Calculated properties

compound; space group; case; functional; remark; result; experiment
FeCo; Pmma; -; DFT (r2SCAN); -; "near-Fermi-level density of states (DOS, window half-width ≈ 0.4 eV) 0.959 states/eV per atom; electron spin polarization in an energy window around EF -73.85 %; largest atomic spin magnetic moment 2.644 μB"; FeCo (Pm-3m): ordered moment = 2.9 μB (for Fe)
PdSn2 intermetallic; Fm-3m; -; DFT (r2SCAN); doubtful; near-Fermi-level density of states (DOS, window half-width ≈ 0.4 eV) 0.379 states/eV per atom; -
SnSbAs2; R3m; Bi incorporated on the Sn sublattice, 14.3% Bi substitution; v2-sregTM; -; near-Fermi-level density of states (DOS, window half-width ≈ 0.4 eV) 0.390 states/eV per atom; -
La2Pd6B (lanthanum palladium boride); P-3m1; neutral B self-interstitial, supercell of 27 atoms; HISS; -; near-Fermi-level density of states (DOS, window half-width ≈ 0.4 eV) 0.190 states/eV per atom; -
Hf3Zr2N5 (hafnium zirconium nitride); Cm; neutral Zr vacancy defect (site 1 of 2), supercell of 30 atoms; TM; -; near-Fermi-level density of states (DOS, window half-width ≈ 0.4 eV) 0.315 states/eV per atom; -
Hf3Ni4Ge2Si2; C2/m; In incorporated on the Si sublattice, sublattice concentration 1/6; BEEF-vdW; -; near-Fermi-level density of states (DOS, window half-width ≈ 0.4 eV) 0.419 states/eV per atom; -
Pd3Ag2Al intermetallic; C2/m; neutral Ag vacancy defect (site 3 of 3), supercell of 36 atoms; DFT (PBEsol); -; near-Fermi-level density of states (DOS, window half-width ≈ 0.4 eV) 0.274 states/eV per atom; -
YPtAs (yttrium platinum arsenide); P6_3/mmc; -; r2SCAN+rVV10; -; near-Fermi-level density of states (DOS, window half-width ≈ 0.4 eV) 0.236 states/eV per atom; -
LaAg4Sn; F-43m; Pb substituting for Sn, 25% Pb; BEEF-vdW; -; near-Fermi-level density of states (DOS, window half-width ≈ 0.4 eV) 0.528 states/eV per atom; -
Ba8RhAu2Cu intermetallic; P2/m; neutral Cu self-interstitial, supercell of 24 atoms; rMS-RPBEl; -; near-Fermi-level density of states (DOS, window half-width ≈ 0.4 eV) 0.747 states/eV per atom; -
Rb2Sc2Bi2Se (rubidium scandium bismuth selenide); I4/mmm; neutral Sc antisite on the Bi site, supercell of 35 atoms; DFT (r2SCAN); doubtful: the average over energy may be far from the value at the Fermi level itself, and can even change the other way; near-Fermi-level density of states (DOS, window half-width ≈ 0.4 eV) 0.315 states/eV per atom; -
ScTiPd2 intermetallic; P4/mmm; -; r2SCAN+rVV10+SOC; -; near-Fermi-level density of states (DOS, window half-width ≈ 0.4 eV) 1.036 states/eV per atom; -
BaRh2Zn intermetallic; R-3m; -; DFT (PBEsol); -; "near-Fermi-level density of states (DOS, window half-width ≈ 0.4 eV) 0.739 states/eV per atom; modulus of rigidity (Hill average) 30.19 GPa; E_VRH 80.49 GPa; elastic stiffness constant C11 199.8 GPa; elastic stiffness constant C12 84.97 GPa; elastic stiffness constant C13 22.70 GPa"; -
Fe4IrCoSi2 (iron iridium cobalt silicide); P-4m2; neutral Co antisite on the Ir site, supercell of 32 atoms; DFT (r2SCAN); -; "near-Fermi-level density of states (DOS, window half-width ≈ 0.4 eV) 0.486 states/eV per atom; electron spin polarization in an energy window around EF -10.74 %; net spin magnetic moment per cell 42.37 μB; largest atomic spin magnetic moment 2.923 μB"; -
V2ReMoS8; Pmm2; neutral S vacancy (next to 2 Mo and 1 V), 24-atom cell; DFT (r2SCAN); -; "near-Fermi-level density of states (DOS, window half-width ≈ 0.4 eV) 0.234 states/eV per atom; electron spin polarization in an energy window around EF -14.50 %; net spin magnetic moment per cell 1.39 μB; largest atomic spin magnetic moment 0.773 μB"; -
Nb2PtSi2 (niobium platinum silicide); C2/m; neutral O interstitial, supercell of 30 atoms; HSE12s; doubtful: the average over energy may be far from the value at the Fermi level itself, and can even change the other way; near-Fermi-level density of states (DOS, window half-width ≈ 0.4 eV) 0.327 states/eV per atom; -
tetragonal Cu3AsS4; -; Ni incorporated on the As sublattice, sublattice concentration 1/5; DFT (PBEsol); -; near-Fermi-level density of states (DOS, window half-width ≈ 0.4 eV) 0.373 states/eV per atom; -
L12 Pt3Sn; -; Ag incorporated on the Pt sublattice, sublattice concentration 1/24; DFT (r2SCAN); -; near-Fermi-level density of states (DOS, window half-width ≈ 0.4 eV) 0.265 states/eV per atom; -
V2AlC MAX phase; -; S incorporated on the C sublattice, sublattice concentration 1/8; HISS; -; near-Fermi-level density of states (DOS, window half-width ≈ 0.4 eV) 0.373 states/eV per atom; -
InAl5P4Sb2; P3m1; Te incorporated on the Sb sublattice (next to 1 Al and 3 In), sublattice concentration 1/6; DFT (r2SCAN); -; near-Fermi-level density of states (DOS, window half-width ≈ 0.4 eV) 0.179 states/eV per atom; -
HfTiAsP; P-3m1; Ge substituting for As, 1 in 8; DFT (PBEsol); -; near-Fermi-level density of states (DOS, window half-width ≈ 0.4 eV) 0.347 states/eV per atom; -
CrCuAl2 intermetallic; P4/mmm; neutral Cu antisite on the Al site, supercell of 32 atoms; DFT (PBEsol); -; "near-Fermi-level density of states (DOS, window half-width ≈ 0.4 eV) 0.554 states/eV per atom; electron spin polarization in an energy window around EF 3.85 %; net spin magnetic moment per cell 10.1 μB; largest atomic spin magnetic moment 1.328 μB"; -
Sr8AsP5; I-4; -; DFT (r2SCAN); -; near-Fermi-level density of states (DOS, window half-width ≈ 0.4 eV) 0.856 states/eV per atom; -
Pd12In3Sn intermetallic; P4/mmm; -; r2SCAN+D3(BJ)-ATM; -; near-Fermi-level density of states (DOS, window half-width ≈ 0.4 eV) 0.662 states/eV per atom; -